Calculated properties

Within r²SCAN+rVV10, iridium cluster (2 atoms) on SiO2 (α-cristobalite, (101) surface, 4.9 NH2 per nm²) (energetically preferred flat adsorption geometry) (remark: may include a change of the surface itself; the surface is metastable, as it has a lower form) is found to have a min. d(Ir–Ir), intracluster of 2.32 Å, a nearest-neighbour distance to surface N of 2.13 Å, an overall charge state of the cluster from Bader charge analysis of -0.31 e, a Hirshfeld net spin population N↑ − N↓ of the cluster of 1.9 μB and an E_adh, frozen free-cluster reference (positive = bound) of 2.90 eV.
Ir_4/NH-TiN(111) (full NH layer on the next N sites) (energetically preferred flat adsorption geometry) was studied in r²SCAN+rVV10 (remark: a lower flat form between the capping groups may have been missed; an idealized termination), where its min. d(Ir–Ir), intracluster equals 2.33 Å, its nearest-neighbour distance to surface H equals 2.19 Å, its overall charge state of the cluster from Bader charge analysis equals -0.52 e, its Hirshfeld net spin population N↑ − N↓ of the cluster equals 6.8 μB and its E_adh, frozen free-cluster reference (positive = bound) equals 2.11 eV.